LDA gives TiCoSi (Pnma) (-1.5% [010] uniaxial strain) (remark: doubtful: the average over energy may be far from the value at the Fermi level itself, and can even change the other way) a density of states within about 0.4 eV of the Fermi level of 0.749 states/eV per atom.
PBE gives AuGaGeTe4 (Aem2) a formation energy of -0.1 eV per atom.